Calculated properties

Task: estimate the r2SCAN result for a neutral B vacancy in W3CoB3 [Cmcm].
Answer: formation energy of a vacancy of the most electronegative species 1.45 eV and change in net magnetic moment per vacancy 0.00 μ_B

Task: estimate the r²SCAN+rVV10 result for Cr1 Ga16 Ni7 S32(001) [C2/m, No. 12].
Answer: surface energy γ 0.13 J m⁻²

Task: estimate the HSE06 result for Ca17CuMo5ReO36 [P1].
Answer: theoretical energy gap including spin-orbit interaction 1.64 eV

Task: estimate the r²SCAN+rVV10 result for Ba5 F2 O4 [P-3m1, No. 164].
Answer: modulus of elasticity in shear 31 GPa and Young's modulus (Y) 82 GPa

Q: What does r2SCAN give for Li17 N16 Zn15 [Cmm2, No. 35]?
A: The incompressibility is 125 GPa.

Q: What does r2SCAN give for H9 La1 Sr3 [P3m1, No. 156]?
A: The magnetization M is 0.00 μ_B/atom.

Task: estimate the r²SCAN+rVV10 result for Ca1 Co2 Mg1 Si2 [P4/nmm, No. 129].
Answer: magnetization M 0.00 μ_B/atom

Q: What does r²SCAN+U give for alpha-PbO2-type manganous fluoride?
A: The maximum local magnetic moment is 4.23 μ_B, the magnetization is 0.00 T and the lowest energy among non-FM spin configurations, referenced to FM is -18 meV per magnetic atom.
When MnF2 (rutile, P42/mnm) is measured, the ordered moment is 5 μB (for Mn).

Task: estimate the r2SCAN result for Co1 Ga1 O3 [C2/m, No. 12].
Answer: magnetization M 0.00 μ_B/atom

Task: estimate the r²SCAN+U+rVV10 result for Mg1 O5 V2 [Cmcm, No. 63].
Answer: E_form -2.61 eV/atom

Task: estimate the r2SCAN result for Nb9 O25 P1 [I-4, No. 82].
Answer: E_form -2.86 eV/atom

Task: estimate the r2SCAN result for B32 Ba1 Mg20 [P6/mmm, No. 191].
Answer: cell volume per atom 11.7 Å3/atom

Task: estimate the r²SCAN+rVV10 result for ZnAs2O4 [P42/mbc].
Answer: E_form -1.42 eV/atom

Task: estimate the r2SCAN result for Gd1 La3 O24 W6 [P1, No. 1].
Answer: incompressibility 64 GPa

Task: estimate the r²SCANh result for B3 C3 Sc1 [P-62m, No. 189].
Answer: cell volume per atom 10.2 Å3/atom

Task: estimate the r2SCAN result for a neutral aluminum vacancy in Ti₂AlC MAX phase (aluminum-rich environment).
Answer: energy of formation 3.04 eV